Computed values

Q: What does r²SCAN-D4//ωB97X-D3(BJ) give for the dissociative attachment process e + FSO3H → F + SO2(OH)⁻ in the gas phase (parent molecule: fluorosulfonic acid) (remark: not checked against measurements)?
A: The thermochemical threshold Eth(0 K) is 1.44 eV.

Task: estimate the ωB97M-V//ωB97X-D3(BJ) result for the gas-phase dissociative electron attachment e⁻ + pyridine → C5H4N (SMILES [c]1ccncc1) + H⁻ (remark: not checked against measurements).
Answer: thermochemical threshold Eth(0 K) 4.04 eV

Q: What does B2GP-PLYP-D3(BJ)//ωB97X-D3(BJ) give for the gas-phase dissociative electron attachment e⁻ + GeMe(NMe2) → Ge(NMe2) + CH3⁻ (remark: not checked against measurements)?
A: The thermochemical threshold Eth(0 K) is 2.70 eV.

Q: What does PBE0-D3(BJ)//ωB97X-D3(BJ) give for the gas-phase dissociative electron attachment e⁻ + GeH(NMe2)2 → Ge(NMe2)2 + H⁻ (remark: not checked against measurements)?
A: The thermochemical threshold Eth(0 K) is 0.76 eV.